| crystal | symmetry | case | theory | remark | result |
|---|---|---|---|---|---|
| Ga dangling bond back-bonded to three N atoms near the interface of SiO2 on the polar faces of Al0.25Ga0.75N | - | 0.6 Å into the Al0.25Ga0.75N from interface 1, the metal face, (0001), of Al0.25Ga0.75N against SiO2, total charge 0, reaction: among the atoms of Ga• + H2S, a step that breaks Ga-O and S-H and forms Al-S, Ga-O and O-H | DFT (r2SCAN) | one path at one site in one model; not checked against measurements | energy of reaction (final minus initial state) -0.15 eV |
| tungsten(IV) selenide | - | primary knock-on tungsten atom, 2H, struck atom bonded to 6 Se, 150-atom supercell, T = 0 K, r2SCAN+rVV10 lattice, kick direction near 3° off [-1010], 38° from pointing at a bonded neighbour, straight-line path 1.6 Å from the W atom 2.9 Å in front | r2SCAN molecular dynamics | - | maximum excursion d_max of the primary knock-on atom (PKA) following a recoil of 35.7 eV 3.64 Å; maximum excursion d_max of the primary knock-on atom (PKA) following a recoil of 39.1 eV 3.98 Å; maximum excursion d_max of the primary knock-on atom (PKA) following a recoil of 42.8 eV 4.18 Å |
| F⁻-mediated aqueous Si-O bond scission in Si(C2H5)(CH3)2-OSiH3, modelling a silylated oxide or a low-k film | - | extra explicit waters: 3, etchant: 1 M, mechanism: associative | r2SCAN-D4/SMD//B3LYP-D4 | this method missed its lab check | overall free-energy barrier ΔG‡ (25 °C, largest climb from the reactants or any earlier minimum) 91.1 kJ mol⁻¹; log10 of the pseudo-first-order Eyring rate constant per bond in s⁻¹ at 25 °C and 1 mol/L etchant -3.2 |
| a-In-Zn-O (cation ratio In:Zn = 2:1) | - | O atom (bonded to 4 In; 3.53 Å from the defect) at an O vacancy (charge +2; the missing O was bonded to 3 In; nearest metals In at 2.0 Å, In at 2.0 Å, In at 2.2 Å, In at 3.4 Å and In at 3.4 Å) | HSE06 on r2SCAN geometries | such values missed their lab check; a learned potential made the glass; the sign means little, as η is near 1 | ¹⁷O quadrupole coupling constant (C_Q) 1.96 MHz |
| cubic Sc2O3 | Ia-3 | Mg on Sc's site next to N on O's site, charge 0, C1 symmetry, local vibrational mode: the only one | HSE06 at r2SCAN's lattice | its lab check passed, but had no case like this | harmonic vibrational wavenumber 806 cm-1 |
| antipolar Pbca phase of ZrO2 | - | coherent with the (011) plane of the polar phase at +1% biaxial strain, in its own most stable orientation | r2SCAN+rVV10 | not checked against measurements | film energy relative to the polar orthorhombic phase (Pca2_1) film -8.5 meV per formula unit |
| cubic gold dialuminide | #225 | Bi_Au center, chemical-potential range limited by precipitation of the pure elements or by vacancies forming spontaneously, without other compounds as competing phases | DFT (r2SCAN) | not checked against measurements | Bi impurity formation energy in the Au-rich limit, referenced to bulk Bi 2.65 eV; Bi impurity formation energy in the Al-rich limit, referenced to bulk Bi 1.20 eV |
| gallium monoarsenide | - | Ca_i center, at the energy minimum of the migration path | DFT-PBEsol | the same calculation in r2SCAN missed its lab check | relaxation volume in charge state +2 with the Fermi level at the valence band maximum 27.9 Å^3; charge-state +2 relaxation volume, Fermi level pinned to the conduction band edge 62.2 Å^3 |
| amorphous InGaZnO4 capped with amorphous SiO2 | - | Si atom (bonded to 4 O at 1.61 to 1.67 Å; 4.1 Å from the defect's centre; 1.2 Å into the amorphous SiO2 from the interface) at an O vacancy with added N (charge +5; 0.9 Å into the amorphous InGaZnO4 from the interface) in a stack | r2SCAN ΔSCF on HSE06 geometries | atoms' shifts narrowly missed their lab check; one small model of the interface; includes a wider rearrangement of the stack; an unsure alignment; atoms move off their sites; the frozen core made Si's shifts 12% too large in test molecules | Si 2p XPS peak shift toward higher binding energy from the average position inside the amorphous SiO2 before the defect is introduced 0.79 eV |
| cubic diamond (carbon) | - | As_C–N_C, charge +1, spin 1/2, about Cs symmetry, nucleus: C with 4 C at 1.53 to 1.54 Å, 3.71 Å from the atom with the most spin, mean of 2 alike | r2SCAN on HSE06 geometries | - | spin density integrated over the atom's Voronoi cell 0.011 electrons |
| aqueous conversion of [Ba(C6H4O2)(OH)(H2O)6]⁻ (distorted capped square antiprismatic, singlet, ligand bound by 2 phenolic O) to [Ba(C6H4O2)(OH)(H2O)5]⁻ (dodecahedral, singlet, ligand bound by 2 phenolic O) | - | balanced by liquid water; ligand, in any protonation state: catecholate | PBE0-D3(BJ)/SMD//B3LYP-D4 with no outer waters | not checked against measurements | standard Gibbs energy change at 25 °C -1.4 kJ mol⁻¹ |
| bare amorphous HfO2 | - | etch step CH3F(g) → CH3 (on 1 O) + F (on 1 Hf), with the surface's O-Hf formed, and Hf-O parted (CH3F breaking its C-F bond), 1.19 nm² cell | transition-state theory on ωB97M-V//r2SCAN+rVV10 | not checked against measurements; one patch of a glass that a learned potential made | log10(rate/s⁻¹) per free site, from the gas at 1 Torr and 250 °C 0.8; log10(rate/s⁻¹) per free site, from the gas at 1 Torr and 600 °C 1.3; log10 of the unimolecular rate constant in s⁻¹ at 25 °C, adsorbed state to transition state -6.1; log10 of the unimolecular rate constant in s⁻¹ at 250 °C, adsorbed state to transition state 1.7; log10 of the unimolecular rate constant in s⁻¹ at 600 °C, adsorbed state to transition state 6.0 |
| γ-InSe (R3m) doped with P on 3.12% of the Se sites (5.3×10²⁰ cm⁻³) | - | bulk layered crystal, periodic neutral dopants, site beside 3 In (lower half of its layer, along z), undoped r2SCAN+rVV10 lattice, site symmetry 3m, no SOC | r2SCAN on r2SCAN+rVV10 geometries | the same calculation in HSE06 missed its lab check; another form is close in energy, and other methods may prefer it | calculated change in Eg with doping (host-like valence edge to host-like conduction edge) -0.072 eV |
| (2×1)-reconstructed germanium (100) surface with one chlorine atom bonded to each dimer atom | - | recoil ejection of Ge from the surface, Ge kicked along the outward surface normal with 10.42 eV, bonded by 4 Ge-Ge bonds, 3.28 Å beneath the topmost atom, 1.28 nm² supercell, T = 0 K, single trajectory | r2SCAN molecular dynamics | - | instantaneous Ek of Ge in the surface-normal direction at 283.16 fs 0.37 eV |
| isolated Ag adatom at the B-type step (triangular microfacet) on Ti(0001) | - | - | r2SCAN+rVV10 | this method missed its lab check on metal adatoms | E_ads(step foot) relative to the gas-phase atom (negative = exothermic) -3.421 eV |
| elemental silicon | - | Ga_Si–S_Si, charge 0, spin 1/2, about C3v symmetry, nucleus: Si with 4 Si at 2.35 to 2.36 Å, 3.86 Å from the atom with the most spin, mean of 3 alike | PBEsol on HSE06 geometries | probably depends on the cell's size; the isotropic part lacks core polarization | isotropic HFCC of ²⁹Si -8.40 MHz; axial component b of the ²⁹Si hyperfine tensor (A∥ = a + 2b) -0.56 MHz |
| a-Ga-Zn-O (cation ratio Ga:Zn = 2:1) | - | O atom (bonded to 2 Ga and 1 Zn at 1.85 to 2.00 Å), quenched structure 3, no defects | r2SCAN with semicore states | such values missed their lab check; a learned potential made the glass | ¹⁷O quadrupole coupling constant (C_Q) 5.23 MHz |
| tetragonal (P42/nmc) HfO2 with Sr on 6.25% of the cation sites and compensating vacancies on 3.12% of the O sites, with the dopants filling adjacent cation planes in turn, normal to the polar phase's c axis | - | stress-free, Hf30Sr2O62 cell | DFT-PBEsol | the same calculation in r2SCAN+rVV10 missed its lab check; the tetragonal cell is distorted, and is tetragonal only on average | energy difference from the polar Pca2_1 phase, E − E(Pca2_1) 8.2 meV per formula unit |
| CNH2* → CNH* + H* on the Al-terminated Ni2Al3(10-11) surface | - | - | harmonic transition-state theory on RPBE//rev-vdW-DF2 | - | decadic logarithm of the forward rate coefficient in s⁻¹ at 200 °C -2.8; decadic logarithm of the forward rate coefficient in s⁻¹ at 300 °C 0.0; decadic logarithm of the forward rate coefficient in s⁻¹ at 400 °C 2.0; 300 °C reverse rate constant per site at unit coverages, log10(k/s⁻¹) -0.9 |
| wurtzite ZnO | P63mc | Rh on Zn's site, in its lowest form at each charge | DD-r2SCAN | not checked against measurements | Ω_rel at q = 0 5.8 Å^3; dE_f/dε for biaxial strain in the (001) plane, tension positive, q = 0 -61 meV/%; ∂E_form/∂ε for [100] uniaxial loading with free lateral relaxation, tensile strain positive, charge 0 -17 meV/% |
| B2H6 adsorbed on bare Pd(111) | - | coverage 0.95 per nm², reacted: split into B2H5 (on Pd) and H (on Pd), 2 B-H bonds opened | RPBE | the same calculation in r2SCAN+rVV10 missed its lab check; other products may be lower | reactive adsorption energy from the gas (negative if exothermic) -0.94 eV |
| the reaction HF* → F* + H* on Si-terminated TaSi2(10-12) precovered with 19.6 F per nm² | - | 1.53 nm² cell | optB88-vdW//rev-vdW-DF2 | the same calculation in rev-vdW-DF2 missed its lab check on clean surfaces' barriers; the surface itself rearranges; the layer rearranges into a lower form than its reference; the layer has a lower arrangement that the search missed; counts from the reactant's rearranged layer; the top may be too high, as its layer is in a higher form than the reactant's; may include a further rebuilding of the surface; a lower path, on which other bonds change too, may exist | activation energy from the adsorbed reactant 2.11 eV |
| [Pt(C3H2O4)2]2- (solvent: water) | - | square planar, singlet, ligand bound by 4 carboxyl O; ligand, in any protonation state: malonate | B3LYP-D4/C-PCM with 12 explicit outer waters | - | avg. d(Pt–O_carboxyl) 2.019 Å; nHB donated to outer-shell waters 0.00; number of H-bonds accepted by the solute from the outer waters 10 |
| first transition state for Al-N bond cleavage by HF with H3O⁺ in the AlN cluster model Al(NH2)2(NH3)-NHAl(NH2)2(NH3) in water | - | 3 further explicit waters, etchant at 1 mol/L, its parts already together, a path on which the metal first binds the new group; at this point: Al-F forms | ωB97M-V/SMD//B3LYP-D4 | - | WBI of the Al–N bond to the leaving group 0.47; central Al atomic charge (IAO) 1.46 e; leaving N atom charge (IAO) -1.00 e; Wiberg bond index (WBI) for the incipient Al–F bond 0.09 |